Computed values

the gas-phase dissociation La(NH2)(OEt)2 → La(NH2)(OEt) + OEt was studied in r2SCAN-D4//ωB97X-D3(BJ) (remark: not checked against measurements; a structure keeps a stray imaginary mode), where its bond dissociation energy at 0 K equals 4.42 eV.
Within all-electron r2SCAN ΔSCF on r2SCAN+rVV10 geometries, an I atom (bonded to C) of gaseous trifluoroiodomethane (CF3I) (molecule in vacuo) is found to have a core-level I 3d5/2 binding-energy shift (relative to I bonded to H in gaseous HI) of 0.03 eV.
Within HSE06 ΔSCF on r2SCAN geometries, an Al(Zr)-La(Hf) pair in ordered Hf0.5Zr0.5O2 (Pc) (polar orthorhombic phase, Hf and Zr in alternate (001) planes, charge -2, atom: Hf with 7 O at 1.99 to 2.31 Å, 3.8 Å from the defect) (remark: such values missed their lab check, which had only other elements; the frozen core may make Hf's shifts 10 to 20% too large) is found to have a core-level Hf 4f binding-energy shift (relative to the perfect crystal) of -0.57 eV.
interstitial H in amorphous In-Sn-Zn oxide (In:Sn:Zn = 4:1:1) (150-atom sample no. 1, Fermi level at the conduction band minimum, against ½H2) was studied in r²SCAN (remark: a learned potential made the glass; not checked against measurements), where its formation energy at the most stable site (charge +1) equals -1.54 eV and its formation energy at the most stable site (charge -1, counting only the hydride at -1) equals 1.11 eV.
The band of the bend of OH bonded to Si (mixed with the Si-O stretch of OH bonded to Si; motion of the slab's own bonds; the lower in wavenumber of 2 such; one mode per cell) at the reacting site after the step O-Ru(C5H5)* + H2O → O-Ru(OH)* + CpH (earlier: RuCp2 binds at O-H and loses Cp as CpH) on α-cristobalite SiO2(101) surface with 4.9 single silanol groups per nm² (slab model with a cell area of 1.6 nm²) was studied in rev-vdW-DF2 (remark: not checked against measurements; the product may have lower forms), where its infrared intensity (per cell, field normal to the surface) equals 66 km/mol.
Ti diffusion along the Σ5 (001) twist grain boundary in fcc Rh was studied in RPBE (remark: the same calculation in r2SCAN missed its lab check; may depend on the cell's width), where its activation energy in the easiest direction minus the bulk's equals -1.69 eV and its activation energy in the easiest direction minus the bulk's, plus the segregation energy equals -1.83 eV.
Within HISS, Fe on Ga's site with added H near the interface of Si3N4 on the polar faces of GaN (depth 3.2 Å in the GaN, Ga-polar (0001) face against Si3N4, interface 1) (remark: one site in one model; one charge is only metastable; its depth differs with its charge; not checked against measurements) is found to have a transition level above valence band of GaN (0/-1) of 4.44 eV.
gaseous ZrCpBr3 (name: tribromo(cyclopentadienyl)zirconium) was studied in G0W0@ωB97X-D3(BJ)//ωB97X-D3(BJ) (remark: not checked against measurements), where its binding energy of occupied level 1 (counted from the highest, with levels of like energy grouped) equals 9.6 eV, its binding energy of occupied level 2 (counted from the highest, with levels of like energy grouped) equals 10.2 eV, its binding energy of occupied level 3 (counted from the highest, with levels of like energy grouped) equals 10.9 eV, its binding energy of occupied level 4 (counted from the highest, with levels of like energy grouped) equals 11.1 eV, its binding energy of occupied level 5 (counted from the highest, with levels of like energy grouped) equals 11.3 eV and its binding energy of occupied level 6 (counted from the highest, with levels of like energy grouped) equals 11.6 eV.
A Zn atom (bonded to 4 O; 3.78 Å from the defect) at an O vacancy with one H 4.0 Å away (charge +1; as H on metal; the missing O was bonded to 1 In and 2 Zn; the metals nearest to the vacant site are Zn at 1.8 Å, In at 2.2 Å, Zn at 2.3 Å, In at 2.8 Å and Ga at 3.1 Å) in amorphous phase of InGaZnO4 (270 K/ps quench) was studied in LAK on r2SCAN geometries (remark: such values missed their lab check; a learned potential made the glass; includes a lasting rearrangement of the glass), where its quadrupole coupling C_Q of ⁶⁷Zn equals 32.7 MHz.
Within LDA, Ge,Ti-codoped polar orthorhombic ZrO2 (Pca2₁) with 6.25% Ge and 6.25% Ti on the cation sites (relaxed lattice parameters and positions (zero stress), one Zr28Ge2Ti2O64 SQS, no configurational averaging) (remark: not checked against measurements) is found to have a mean optical permittivity of 5.57.
Within HSE06 on r2SCAN geometries, an O atom (bonded to 4 In at 2.14 to 2.30 Å) in amorphous mixed oxide of indium, gallium and zinc in the atomic proportions 2:1:3 (quenched structure 4, no defects) (remark: such values missed their lab check; a learned potential made the glass) is found to have a quadrupole coupling C_Q of ¹⁷O of 2.38 MHz.
the aqueous cleavage of the Ge-Si bond of Ge(OH)3-SiH3 (a cluster model of SiGe) by acid hydrolysis with H3O⁺ (3 further explicit waters, etchant at 1 mol/L, dissociative path) was studied in PBE0-D3(BJ)/SMD//B3LYP-D4 (remark: this method missed its lab check; probably too high, as the hydronium must stay beside the bond), where its Gibbs energy of the reactant complex relative to the separated reactants (25 °C) equals 11.8 kJ/mol, its Gibbs energy of the first transition state relative to the separated reactants (Ge-Si breaks and H transfer, 25 °C) equals 220.7 kJ/mol, its Gibbs energy of the intermediate relative to the separated reactants (with the bond broken and nothing in its place, 25 °C) equals 165.7 kJ/mol and its Gibbs energy of the product complex relative to the separated reactants (25 °C) equals 30.3 kJ/mol.